Calculations on the LiNi₂Si(110) surface (Fm3̄m) (7.7 Å slab) with hybrid DFT (HSE06) yield a work function of 3.99 eV.
Calculations on Ca₂Ge₃Pd₆ (P6̄2m) with r²SCAN+SOC yield a density of states within about 0.4 eV of the Fermi level of 0.454 states/eV per atom.
Calculations on the Al₂CMo₃(001) surface (P4₁32) (6.8 Å slab) with PET-OMAD-S (machine-learned potential) yield a surface energy of 2.62 J/m2.
Calculations on B₂Ir₃ (Fdd2) with DFT (r2SCAN) yield a calculated band gap of 0.00 eV.